DFT results

According to DFT (LDA), Sn substituting for Sb in SbNbO4 in Pna21 (25% Sn) (remark: doubtful: the moment doesn't fit the electron count, so bands are partly filled on this k-mesh) has a total magnetization of the cell of 0.883 Bohr magnetons and a largest on-site spin moment of 0.333 Bohr magnetons.
At the r2SCAN+rVV10 level, a neutral missing chlorine atom (site 2 of 2) in monoclinic Na3Li3Cl4I2 in #10 (24-atom supercell) shows a total magnetization of the cell of 1 Bohr magnetons and a largest on-site spin moment of 0.022 Bohr magnetons.
At the DFT-PBE level, a sulfur dopant on a nitrogen site in cubic ordered Ga0.25Al0.75N in #215 (substituted fraction x = 1/16) (remark: doubtful) shows a total magnetization of the cell of 0.000 Bohr magnetons and a largest on-site spin moment of 0.000 Bohr magnetons.
According to rVV10, a tellurium dopant on an iodine site (site 1 of 5) in trigonal Pb3BrI5 in #156 (substituted fraction x = 1/20) has a total magnetization of the cell of 0.999 Bohr magnetons and a largest on-site spin moment of 0.299 Bohr magnetons.
At the DFT (LDA) level, a neutral missing germanium atom (site 2 of 2) in monoclinic Ge2SiN4 in #9 (28-atom supercell) shows a total magnetization of the cell of 4 Bohr magnetons and a largest on-site spin moment of 0.760 Bohr magnetons.
According to PBEsol+U, a bismuth dopant on a titanium site (site 2 of 2) in rhombohedral ordered Ba0.5Sr0.5TiO3 in #160 (25% Bi doping) (remark: doubtful) has a total magnetization of the cell of 0.440 Bohr magnetons and a largest on-site spin moment of 0.077 Bohr magnetons.
At the DFT-PBEsol level, a bismuth dopant on a calcium site in NaCl-type calcium selenide (substituted fraction x = 1/16) (remark: doubtful) shows a total magnetization of the cell of 0.148 Bohr magnetons and a largest on-site spin moment of 0.002 Bohr magnetons.
According to DFT-PBE, an iron dopant on a gallium site in gallium nitride (substituted fraction x = 1/24) has a total magnetization of the cell of 5 Bohr magnetons and a largest on-site spin moment of 3.667 Bohr magnetons.